Simulation summary

Formula & Space group & System & Theory & Formation energy [eV] \\
\hline
Sr7LaMnNb15O48 & P1, No. 1 & Vac_O^{0}, O-rich & DFT-r2SCAN & 3.2 \\